Simulation summary

When vapor-phase H₂ addition to MoO₂I₂ producing Mo(OH)₂I₂ is calculated with transition-state theory with Eckart tunneling on CCSD(T)//ωB97X-D3(BJ) (remark: not checked against measurements; needs a change of spin, so may be far slower; may be far slower at low pressure; a path in another spin may be far faster; its basis overbinds saddles with such heavy atoms, so the barrier is probably too low), the log10(k_∞/cm³ molecule⁻¹ s⁻¹) at 100 °C on the singlet surface is -40.0, the log10(k_∞/cm³ molecule⁻¹ s⁻¹) at 200 °C on the singlet surface is -35.2, the log10(k_∞/cm³ molecule⁻¹ s⁻¹) at 300 °C on the singlet surface is -31.5 and the log10(k_∞/cm³ molecule⁻¹ s⁻¹) at 400 °C on the singlet surface is -28.7.
When the vapor-phase conversion of Ti(CH₃)Cl₃ and Si₂H₆ into TiHCl₃ and CH₃SiH₂SiH₃ by exchange of ligands is calculated with transition-state theory with Eckart tunneling on ωB97M-V//ωB97X-D3(BJ) (remark: not checked against measurements), the log₁₀[k_∞(100 °C)/(cm³ molec⁻¹ s⁻¹)] is -32.7, the log₁₀[k_∞(200 °C)/(cm³ molec⁻¹ s⁻¹)] is -29.1, the log₁₀[k_∞(300 °C)/(cm³ molec⁻¹ s⁻¹)] is -26.7 and the log₁₀[k_∞(400 °C)/(cm³ molec⁻¹ s⁻¹)] is -25.0.
When vapor-phase BH₃ addition to MoO₂Br₂ producing MoH(O)(BH₂O)Br₂ is calculated with transition-state theory with Eckart tunneling on CCSD(T)//ωB97X-D3(BJ) (remark: not checked against measurements; in ωB97M-V at 300 °C it's limited by collisions, so only an upper bound; overstated, as the saddle lies below the reactants; may be far slower at low pressure; its basis overbinds saddles with such heavy atoms, so the barrier is probably too low), the log₁₀[k_∞(100 °C)/(cm³ molec⁻¹ s⁻¹)] is -9.2, the log₁₀[k_∞(200 °C)/(cm³ molec⁻¹ s⁻¹)] is -9.3, the log₁₀[k_∞(300 °C)/(cm³ molec⁻¹ s⁻¹)] is -9.7 and the log₁₀[k_∞(400 °C)/(cm³ molec⁻¹ s⁻¹)] is -10.1.
We ran transition-state theory with Eckart tunneling on r2SCAN-D4//ωB97X-D3(BJ) on the gas-phase reaction between NbCl₅ and CH₃ yielding NbCl₄ and CH₃Cl by abstraction (remark: not checked against measurements) and found that its log₁₀[k_∞(100 °C)/(cm³ molec⁻¹ s⁻¹)] is -13.5, its log₁₀[k_∞(200 °C)/(cm³ molec⁻¹ s⁻¹)] is -13.2, its log₁₀[k_∞(300 °C)/(cm³ molec⁻¹ s⁻¹)] is -13.0 and its log₁₀[k_∞(400 °C)/(cm³ molec⁻¹ s⁻¹)] is -12.9.
When the oxidative addition reaction MoBr₄ + H₂ → MoH₂Br₄ in the gas phase is calculated with transition-state theory with Eckart tunneling on PW6B95-D3(BJ)//ωB97X-D3(BJ) (remark: the same calculation in ωB97M-V missed its lab check on rates; part of the path wasn't followed, so the barrier may be higher; needs a change of spin, so may be far slower; may be far slower at low pressure; a path in another spin may be far faster), the log10(k_∞/cm³ molecule⁻¹ s⁻¹) at 100 °C on the singlet surface is -37.1, the log10(k_∞/cm³ molecule⁻¹ s⁻¹) at 200 °C on the singlet surface is -31.7, the log10(k_∞/cm³ molecule⁻¹ s⁻¹) at 300 °C on the singlet surface is -28.2 and the log10(k_∞/cm³ molecule⁻¹ s⁻¹) at 400 °C on the singlet surface is -25.8.
We ran transition-state theory with Eckart tunneling on ωB97M-V//ωB97X-D3(BJ) on the gas-phase abstraction Ir(EtCp)(chd) + CH3 → Ir(cyclo[C(CHCH3)CHCHCHCH])(chd) + CH4 (chd: 1,3-cyclohexadiene) (remark: not checked against measurements) and found that its log₁₀[k_∞(100 °C)/(cm³ molec⁻¹ s⁻¹)] is -18.2, its log₁₀[k_∞(200 °C)/(cm³ molec⁻¹ s⁻¹)] is -17.3, its log₁₀[k_∞(300 °C)/(cm³ molec⁻¹ s⁻¹)] is -16.6 and its log₁₀[k_∞(400 °C)/(cm³ molec⁻¹ s⁻¹)] is -16.1.
When the vapor-phase conversion of PtCl₂(CO)₂ and AlI₃ into PtClI(CO)₂ and AlClI₂ by exchange of ligands is calculated with transition-state theory with Eckart tunneling on ωB97M-V//ωB97X-D3(BJ) (remark: not checked against measurements; overstated, as the saddle lies below the reactants), the log₁₀[k_∞(100 °C)/(cm³ molec⁻¹ s⁻¹)] is -9.8, the log₁₀[k_∞(200 °C)/(cm³ molec⁻¹ s⁻¹)] is -9.8, the log₁₀[k_∞(300 °C)/(cm³ molec⁻¹ s⁻¹)] is -10.2 and the log₁₀[k_∞(400 °C)/(cm³ molec⁻¹ s⁻¹)] is -10.9.
When the gas-phase silylation MoO2Cl2 + Si2Cl6 → MoO2(SiCl3)Cl + SiCl4 is calculated with transition-state theory with Eckart tunneling on PW6B95-D3(BJ)//ωB97X-D3(BJ) (remark: not checked against measurements), the log₁₀[k_∞(100 °C)/(cm³ molec⁻¹ s⁻¹)] is -44.8, the log₁₀[k_∞(200 °C)/(cm³ molec⁻¹ s⁻¹)] is -38.6, the log₁₀[k_∞(300 °C)/(cm³ molec⁻¹ s⁻¹)] is -34.6 and the log₁₀[k_∞(400 °C)/(cm³ molec⁻¹ s⁻¹)] is -31.8.
When the gas-phase reaction RuO4 + SiH3OH → RuO3(OSiH3)(OH) (second reactant: a molecular model of a lone silanol, in its smallest model; surface modeled: silica) is calculated with transition-state theory with Eckart tunneling on PW6B95-D3(BJ)//ωB97X-D3(BJ) (remark: not checked against measurements), the log₁₀[k_∞(100 °C)/(cm³ molec⁻¹ s⁻¹)] is -30.2, the log₁₀[k_∞(200 °C)/(cm³ molec⁻¹ s⁻¹)] is -26.8, the log₁₀[k_∞(300 °C)/(cm³ molec⁻¹ s⁻¹)] is -24.5 and the log₁₀[k_∞(400 °C)/(cm³ molec⁻¹ s⁻¹)] is -22.9.
We ran transition-state theory with Eckart tunneling on r2SCAN-D4//ωB97X-D3(BJ) on the homogeneous gas-phase silylation step GeCl₄ + SiH₄ → GeCl₃SiH₃ + HCl (remark: not checked against measurements) and found that its log₁₀[k_∞(100 °C)/(cm³ molec⁻¹ s⁻¹)] is -42.6, its log₁₀[k_∞(200 °C)/(cm³ molec⁻¹ s⁻¹)] is -36.2, its log₁₀[k_∞(300 °C)/(cm³ molec⁻¹ s⁻¹)] is -32.0 and its log₁₀[k_∞(400 °C)/(cm³ molec⁻¹ s⁻¹)] is -29.0.
We ran transition-state theory with Eckart tunneling on r2SCAN-D4//ωB97X-D3(BJ) on the gas-phase oxidative addition Mo(CH2CHCH2)Cp(CO) + SiH2Cl2 → Mo(CH2CHCH2)(SiH2Cl)CpCl(CO) (remark: the same calculation in ωB97M-V missed its lab check on rates; part of the path wasn't followed, so the barrier may be higher; overstated, as the saddle lies below the reactants; may be far slower at low pressure) and found that its log₁₀[k_∞(100 °C)/(cm³ molec⁻¹ s⁻¹)] is -13.6, its log₁₀[k_∞(200 °C)/(cm³ molec⁻¹ s⁻¹)] is -14.1, its log₁₀[k_∞(300 °C)/(cm³ molec⁻¹ s⁻¹)] is -14.5 and its log₁₀[k_∞(400 °C)/(cm³ molec⁻¹ s⁻¹)] is -14.7.
We ran transition-state theory with Eckart tunneling on CCSD(T)//ωB97X-D3(BJ) on the gas-phase reaction between AlCl₃ and SiCl₃ yielding AlCl₂ and SiCl₄ by abstraction (remark: this method's rates of abstraction were about tenfold off measurements) and found that its log₁₀[k_∞(100 °C)/(cm³ molec⁻¹ s⁻¹)] is -21.5, its log₁₀[k_∞(200 °C)/(cm³ molec⁻¹ s⁻¹)] is -20.2, its log₁₀[k_∞(300 °C)/(cm³ molec⁻¹ s⁻¹)] is -19.3 and its log₁₀[k_∞(400 °C)/(cm³ molec⁻¹ s⁻¹)] is -18.6.
We ran transition-state theory with Eckart tunneling on ωB97M-V//ωB97X-D3(BJ) on the gas-phase ligand exchange RuF5 + SiH2Cl2 → RuHF4 + SiHCl2F (remark: not checked against measurements; overstated, as the saddle lies below the reactants) and found that its log₁₀[k_∞(100 °C)/(cm³ molec⁻¹ s⁻¹)] is -9.6, its log₁₀[k_∞(200 °C)/(cm³ molec⁻¹ s⁻¹)] is -10.1, its log₁₀[k_∞(300 °C)/(cm³ molec⁻¹ s⁻¹)] is -10.8 and its log₁₀[k_∞(400 °C)/(cm³ molec⁻¹ s⁻¹)] is -11.4.
When the gas-phase reaction Hf(CH3)2Cp2 + C6H5OH → Hf(OC6H5)(CH3)2Cp + CpH (second reactant: a molecular model of a phenolic hydroxyl; surface modeled: an oxidised carbon mask, or a resist) is calculated with transition-state theory with Eckart tunneling on r2SCAN-D4//ωB97X-D3(BJ) (remark: not checked against measurements; part of the path wasn't followed, so the barrier may be higher), the log₁₀[k_∞(100 °C)/(cm³ molec⁻¹ s⁻¹)] is -23.6, the log₁₀[k_∞(200 °C)/(cm³ molec⁻¹ s⁻¹)] is -22.0, the log₁₀[k_∞(300 °C)/(cm³ molec⁻¹ s⁻¹)] is -21.0 and the log₁₀[k_∞(400 °C)/(cm³ molec⁻¹ s⁻¹)] is -20.3.
We ran transition-state theory with Eckart tunneling on ωB97M-V//ωB97X-D3(BJ) on the gas-phase silylation Ru(acac)2(CO)2 + SiH4 → Ru(SiH3)(acac)(CO)2 + Hacac (Hacac: acetylacetone (enol), acac: acetylacetonate) (remark: not checked against measurements; part of the path wasn't followed, so the barrier may be higher) and found that its log₁₀[k_∞(100 °C)/(cm³ molec⁻¹ s⁻¹)] is -27.3, its log₁₀[k_∞(200 °C)/(cm³ molec⁻¹ s⁻¹)] is -24.3, its log₁₀[k_∞(300 °C)/(cm³ molec⁻¹ s⁻¹)] is -22.4 and its log₁₀[k_∞(400 °C)/(cm³ molec⁻¹ s⁻¹)] is -20.9.
When the homogeneous gas-phase silylation step MoOCl₄ + SiH₄ → MoO(SiH₃)Cl₃ + HCl is calculated with transition-state theory with Eckart tunneling on PBE0-D3(BJ)//ωB97X-D3(BJ) (ωB97X-V for some structures) (remark: not checked against measurements), the log₁₀[k_∞(100 °C)/(cm³ molec⁻¹ s⁻¹)] is -27.7, the log₁₀[k_∞(200 °C)/(cm³ molec⁻¹ s⁻¹)] is -24.5, the log₁₀[k_∞(300 °C)/(cm³ molec⁻¹ s⁻¹)] is -22.4 and the log₁₀[k_∞(400 °C)/(cm³ molec⁻¹ s⁻¹)] is -20.9.